compound	symmetry	case	theory	remark	result
MnCa4S5	I-4, No. 82	-	HSE06, on the structure from r²SCAN+rVV10, of the electrons alone, at long wavelengths	-	double refraction 0.001; refractive index n 1.893
orthorhombic palladium monogermanide	-	-	r2SCAN	-	λ⟨ω²⟩ (r2SCAN, with any SOC correction) 75 meV²; Allen–Dynes logarithmic average frequency 13.1 meV
Sc4SiTe3	P2/c	-	r2SCAN	-	magnetic moment 0.0 μ_B/atom
Sc3Sb2Te	Immm, No. 71	-	r²SCAN+rVV10	-	bulk modulus K 71 GPa
Ti3O3N2	Cmcm, No. 63	-	r²SCAN+rVV10	-	formation enthalpy -2.7 eV/atom
PbPd2O4	I41/a	(100) surface	r2SCAN	-	work function 6.2 eV
HgCuAgSiS4	Pc, No. 7	temperature: 300	r2SCAN	-	lattice thermal conductivity κL in the c direction at 300 K from the phonon BTE with the r2SCAN functional 0.68 W/(m K)
Sc7P3 (10-12) surface	P63mc, No. 186	-	r2SCAN	-	specific surface energy 1.3 J/m²
Tm4B6O15	C2/c	-	r2SCAN	4f levels left out	calculated band gap 6.3 eV
CdMgTe2	I-42d, No. 122	-	HSE06	-	calculated Eg^dir 2.45 eV
Ni2Ru	Immm	-	r2SCAN	-	theoretical density 10.37 g/cm^3; energy relative to competing phases 137 meV per atom; cohesive energy of the solid 5.06 eV/atom; density of states at the Fermi energy 1.22 per eV per atom
SrGeTeO6 (10-11) surface	P312, No. 149	-	r2SCAN	may be polar	specific surface energy 1.0 J/m²
Cr2Mo	Fd-3m, No. 227	-	r²SCAN+rVV10	-	formation enthalpy 0.3 eV/atom
Rb3Se2S (0001) surface	P-62m, No. 189	-	r²SCAN+rVV10	may be polar	specific surface energy 0.4 J/m²
ZnAlAsS	R3m	-	perturbation theory (r²SCAN)	-	ion-clamped dielectric constant passed to AMSET 6.8
KCa2LaF8	P4/mmm	(111) surface	r2SCAN	-	specific surface energy 0.4 J/m²